compound, symmetry, system, method, remark, result
Ag5Cu3, P2/m, "+1.6% (001) biaxial strain, out-of-plane dimension fixed", EAM (force field), -, "energy relative to the unstrained cell 6.194 meV/atom; mean in-plane stress, positive in tension 3.896 GPa"
CoNi2CuSn4, P3m1, applied [0001]–[11-20] shear of +3.38%, PET-MAD-S 1.6 (machine-learned potential), -, energy relative to the unstrained cell 4.371 meV/atom; shear stress 2.396 GPa
GST124 (GeSb2Te4), R3m, applied [1-100]–[0001] shear of +0.75%, r²SCAN+rVV10, -, energy relative to the unstrained cell 0.073 meV/atom; shear stress 0.103 GPa
Rb2SiH6, Fm-3m, -2% equibiaxial strain in (111), PET-OMAD-S (machine-learned potential), -, "energy relative to the unstrained cell 1.320 meV/atom; mean in-plane stress, positive in tension -0.767 GPa"
silicon dioxide (SiO2), P6322, uniaxial [11-20] strain of -1.6%, SevenNet-l3i5 (machine-learned potential), doubtful: this method may have relaxed the cell to another structure than the given one, "energy relative to the unstrained cell 0.439 meV/atom; uniaxial stress, positive in tension -0.611 GPa"
Y3InS6, Cmc21, -2.25% uniaxial strain along [100], SevenNet-0 (machine-learned potential), -, "energy relative to the unstrained cell 3.494 meV/atom; uniaxial stress, positive in tension -2.089 GPa"
Sn4Ge5Si5, R3m, +1% equibiaxial strain in (0001), vdW-DF2, -, "energy relative to the unstrained cell 1.715 meV/atom; mean in-plane stress, positive in tension 1.036 GPa"
InSbSSe2, P3m1, +1% uniaxial strain along [11-20], PET-OMAD-S+D3(BJ) (machine-learned potential), -, "energy relative to the unstrained cell 0.555 meV/atom; uniaxial stress, positive in tension 0.742 GPa"
Hf2TiW3C2, P3m1, "+2.25% biaxial strain in the (0001) plane, other dimensions held", PET-OMat-S (machine-learned potential), -, "energy relative to the unstrained cell 19.34 meV/atom; mean in-plane stress, positive in tension 8.662 GPa"
Co4Cu5Ni, P2/m, uniaxial [100] strain of +1.6%, PET-OMat-S (machine-learned potential), -, "energy relative to the unstrained cell 1.546 meV/atom; uniaxial stress, positive in tension 2.771 GPa"
Y2AgCd, P4/mmm, +1.2% equibiaxial strain in (001), r2SCAN meta-GGA, doubtful, energy relative to the unstrained cell 2.184 meV/atom
La4AgS7, C2/m, "+2.4% (010) biaxial strain, out-of-plane dimension fixed", DFT (PBEsol), -, "energy relative to the unstrained cell 11.69 meV/atom; mean in-plane stress, positive in tension 3.146 GPa"
V3Co7, C2/m, +0.5% equibiaxial strain in (100), PET-OMAD-S (machine-learned potential), -, "energy relative to the unstrained cell 0.753 meV/atom; mean in-plane stress, positive in tension 2.290 GPa"
Pt2CoNiAl6, Pm, "+4.5% (001) biaxial strain, out-of-plane dimension fixed", PET-OMat-S (machine-learned potential), -, "energy relative to the unstrained cell 55.58 meV/atom; mean in-plane stress, positive in tension 11.85 GPa"
ZrTi7N4, Amm2, uniaxial [100] strain of +2.4%, GFN1-xTB (tight binding), -, "energy relative to the unstrained cell 4.894 meV/atom; uniaxial stress, positive in tension 4.578 GPa"
GaAlPAs, Pmm2, -2% equibiaxial strain in (001), DFT-LDA, -, "energy relative to the unstrained cell 6.969 meV/atom; mean in-plane stress, positive in tension -2.684 GPa"